Simulation summary

GGA-PBEsol run on LaAuS2 [C2/m], (010) surface, 6.9 Å film finished: IP = 4.81 eV